First-principles data

TASK run on beta-Ca3Al2N4 finished: computed TASK lowest direct band gap minus fundamental band gap = 0.00 eV
TASK run on orthorhombic MgCN2 (Pnnm, no. 58) finished: computed TASK lowest direct band gap minus fundamental band gap = 0.53 eV
TASK run on SrLaInO4 (C2/m) finished: computed TASK lowest direct band gap minus fundamental band gap = 0.00 eV
TASK run on CsCuZrTe3 (Cmcm) finished: computed TASK lowest direct band gap minus fundamental band gap = 0.00 eV
TASK run on trigonal KGaF3 (P-3m1, no. 164) finished: computed TASK lowest direct band gap minus fundamental band gap = 0.09 eV